{"formula": "ScAlO3", "sg": "R3c", "measured": "ScAlO3 (perovskite, Pnma): shear modulus = 140 GPa (isotropic aggregate value)", "xc": "DFT-PBEsol", "shear modulus (Hill average) [GPa]": 103.3, "Young's modulus (Hill average) [GPa]": 262.3, "elastic constant C11 [GPa]": 382.5, "elastic constant C12 [GPa]": 177.4}
{"formula": "tetragonal SrTiO3", "sg": "I4/mcm", "case": "neutral Ti-on-Sr antisite, 40-atom cell, from the pure elements", "xc": "SevenNet-l3i5+D3(BJ) (machine-learned potential)", "formation energy [eV]": 3.9}
{"formula": "GeSi5N8", "sg": "I-4, tetragonal", "case": "neutral vacant N site (next to 1 Ge and 2 Si), calculated in a cell of 28 atoms", "xc": "DFT-HSE06", "calculated widest gap near the Fermi level [eV]": 1.564, "calculated gap between filled and empty levels [eV]": 1.222, "net spin moment of the cell [μB]": 1, "largest spin moment on one atom [μB]": 0.176}
{"formula": "WMoTe4", "sg": "Pmn2_1, orthorhombic", "case": "two-dimensional crystal, 1 ML", "xc": "DFT-r2SCAN", "remark": "doubtful: it includes the strain energy of another functional's geometry", "formation energy [eV/atom]": -0.2}
{"formula": "CSi2", "sg": "C2/m, monoclinic", "xc": "DFT-PBE", "shortest distance between two atoms [Å]": 1.566}
{"formula": "InCu3O2", "sg": "R-3m", "xc": "DFT-PBE", "volume [Å³/atom]": 17}
{"formula": "Al2PAs", "sg": "R3m", "case": "(11-20) surface, 9.9 Å film", "xc": "revTPSS", "calculated smallest direct gap [eV]": 1.265}
{"formula": "HfTiC2", "sg": "R-3m, rhombohedral", "case": "substitutional O on the C site, 1 of 14 replaced", "xc": "MACE-MPA-0 (machine-learned potential)", "substitution energy [eV]": -4.1}
{"formula": "TiSi(010) surface", "sg": "Cmmm, orthorhombic", "case": "10.3 Å thick layer", "xc": "DFT-PBEsol", "density of states within about 0.2 eV of the Fermi level [states/eV per atom]": 0.740}
{"formula": "2H-SnS2", "sg": "P-3m1", "case": "sheet, 2 layers", "measured": "SnS2 (P-3m1): electron affinity = 4.2 eV", "xc": "PBE+D3(BJ)", "electron affinity [eV]": 5.2}
{"formula": "Co3NiSi8", "sg": "Pm-3m, cubic", "xc": "DFT-PBE", "remark": "doubtful", "energy of mixing from NiSi2 and CoSi2 in the Fm-3m structure [meV/atom]": -21.57}
{"formula": "CrAu4", "sg": "I4/m", "xc": "DFT (LDA)", "net magnetic moment [μB/atom]": 0.7}
{"formula": "KNaTa2O6", "sg": "P4/mmm", "case": "Cl substituting for O (4-fold site), 1 in 24", "xc": "SevenNet-0 (machine-learned potential)", "substitution energy [eV]": 3.1}
{"formula": "Y5Ru2(001) surface", "sg": "C2/c, monoclinic", "case": "3.6 Å thick layer", "xc": "DFT-PBEsol", "surface energy [J/m2]": 1.3}
{"formula": "W2MoGe3Si3", "sg": "Cm", "case": "(010) surface, 7.0 Å film", "xc": "PET-MAD-S 1.6 (machine-learned potential)", "surface energy [J/m2]": 1.8}
{"formula": "Zr2CN(110) surface", "sg": "P4/mmm, tetragonal", "case": "6.9 Å thick layer", "xc": "DFT (LDA)", "remark": "doubtful: it includes the strain energy of another functional's geometry", "surface energy [J/m2]": 1.8}